First-principles data

Task: estimate the optB88-vdW//r2SCAN+rVV10 result for the reaction O-[C6H11]* + Ru(EtCp)2 → O-Ru(EtCp)* + [C6H11]EtCp (Ru(EtCp)2 = bis(ethylcyclopentadienyl)ruthenium) at a full inhibitor layer of 3-hexyne (bound by hexyne + H* → C6H11*; 3.1 per nm²) on TiN(111) with a full monolayer of O at the next-layer N lattice sites and 1/3 ML H bonded to O (1.62 nm² cell) (remark: not checked against measurements; from a constrained structure, not a true saddle; other bonds change too).
Answer: apparent barrier (transition state vs. separated reactants) 6.10 eV and activation energy from the adsorbed state 6.93 eV